DFT results

AM05 predicts that CaMnS2O8 (space group C2/m) (remark: doubtful: it includes the strain energy of another functional's geometry) has a heat of formation of -1.79 eV per atom.
DFT-PBEsol gives MgCd2ZnSe4 (space group R3m) a heat of formation of -0.74 eV per atom.
As measured, Cr3Si (Pm-3n) has a formation enthalpy of -0.358 eV/atom (298 K). DFT-PBEsol gives Cr3Si (trichromium silicide) (space group Pm-3n) a heat of formation of -0.40 eV per atom.
DFT-HSE06 gives ZnInAlSeS3 (space group P1) a heat of formation of -0.94 eV per atom.